Calculated properties

With r²SCAN, we obtain for ScMgZr₄ (space group P2₁/m, monoclinic) an electrons per atom (filled shells, Sc 3d) of 1.8, a band centre from the Fermi level (filled shells, Sc 3d) of -1.19 eV, an electrons per atom (filled shells, Zr 4d) of 3.2 and a band centre from the Fermi level (filled shells, Zr 4d) of -1.29 eV.